PBEsol predicts that tetragonal Cs2MgI2Cl2 (No. 139) (remark: doubtful) has a hole effective mass m_h* harmonically averaged over directions of 0.957 m0.

PBEsol predicts that CsLaIn2I6 (R3) has a hole effective mass m_h* harmonically averaged over directions of 0.604 m0, an isotropic shear modulus μ (Hill approximation) of 1.73 GPa, a Hill Young's modulus E_H of 4.92 GPa, an elastic stiffness constant C11 of 13.35 GPa and an elastic stiffness constant C12 of 11.71 GPa.

r2SCAN gives rhombohedral Zr2Pt2GeSi (No. 160) a hole effective mass m_h* harmonically averaged over directions of 0.406 m0.

r²SCAN+D3(BJ) predicts that monoclinic Sn2Pt2S6TeSe (No. 8) has a hole effective mass m_h* harmonically averaged over directions of 0.672 m0, a largest normal-mode wavenumber at the simulation cell's Brillouin-zone center of 336.4 cm^-1 and a formation energy referenced to the Pm phases of SnPtS3Se and SnPtS3Te of 1.347 meV per atom.

optB88-vdW gives NaLiAg2Sr2S4 (Cm) a hole effective mass m_h* harmonically averaged over directions of 0.574 m0.

HSE06 predicts that orthorhombic K3F2Br (No. 71) (remark: doubtful) has a hole effective mass m_h* harmonically averaged over directions of 1.588 m0.

SCAN+rVV10 predicts that tetragonal Ca2InO3Cl (No. 129) has a hole effective mass m_h* harmonically averaged over directions of 0.845 m0.

r²SCAN+D3(BJ) predicts that La2GaSbTe6 (Cm) (remark: doubtful: the gap is so narrow that the bands may be inverted) has a hole effective mass m_h* harmonically averaged over directions of 0.610 m0.